Simulation summary

vanadium oxide VO2 [I4/m], (100) facet, 15.0 Å film / DFT-PBEsol / density of states within about 0.2 eV of the Fermi energy 0.412 states/eV per atom / spin polarization near the Fermi level 98.04 % / maximum local spin moment 0.994 Bohr magnetons
americium chloride AmCl3 [P6_3/m], (10-10) facet, 12.7 Å film / PBEsol+SOC (remark: doubtful) / density of states within about 0.2 eV of the Fermi energy 1.573 states/eV per atom
intermetallic Li2PtAl [F-43m], (110) facet, 10.6 Å film / v2-sregTM / density of states within about 0.2 eV of the Fermi energy 0.350 states/eV per atom
intermetallic V4Ru4Ir5 [I4/m], (100) facet, 9.7 Å film / hybrid DFT (HSE06) / density of states within about 0.2 eV of the Fermi energy 0.660 states/eV per atom
Co4Cu, (110) film, about 12 Å thick ({210} on the underlying cubic axes), with Pt for the outermost Co / DFT (LDA) / density of states within about 0.2 eV of the Fermi energy 1.115 states/eV per atom / spin polarization near the Fermi level -71.16 % / maximum local spin moment 1.779 Bohr magnetons
scandium silver arsenide ScAgAs2, (101) thin film, about 11 Å thick (on the ordered crystal's own axes), with Pd for the outermost Ag / DFT (LDA) / density of states within about 0.2 eV of the Fermi energy 0.448 states/eV per atom
gold tin antimonide AuSn4Sb2 [C2/m] / DFT-PBEsol / density of states within about 0.2 eV of the Fermi energy 0.437 states/eV per atom
intermetallic CaY8 [I4/mmm] / DFT (LDA) / density of states within about 0.2 eV of the Fermi energy 1.719 states/eV per atom
Pt5NiGeSi2 [Amm2] / r2SCAN+rVV10 / density of states within about 0.2 eV of the Fermi energy 0.220 states/eV per atom
Ag3Cu4 [Cm], (010) surface, 6.9 Å film / r2SCAN+D3(BJ)-ATM+SOC / density of states within about 0.2 eV of the Fermi energy 0.302 states/eV per atom
Y5CS5 [C2/m], (100) facet, 5.7 Å film / hybrid DFT (HSE06) / density of states within about 0.2 eV of the Fermi energy 0.194 states/eV per atom
lanthanum ruthenium germanide LaRu2Ge2 [I4/mmm], (100) facet, 6.4 Å film / r2SCAN+SOC / density of states within about 0.2 eV of the Fermi energy 0.726 states/eV per atom